First-principles data

Compound; Symmetry; Case; Functional; Work function φ [eV]
LaMnCoSi2; I-4m2; (001)-oriented surface, outermost layer Si, subsurface MnCo; r2SCAN; 4.96
YPt2Si; Pnma; (101)-oriented surface, outermost layer Y, subsurface Y and Pt2Si; r2SCAN; 3.05